Simulation summary

compound & method & remark & HSE06 hole barrier Φ$_h$ from Si at the lowest-energy surface [eV] \\
\hline
orthorhombic FeHoO$_3$ (100) surface & band alignment (HSE06, as a correction to r2SCAN+rVV10) & about 0.3 eV more on a face of like energy; 4f levels left out & 1.38 \\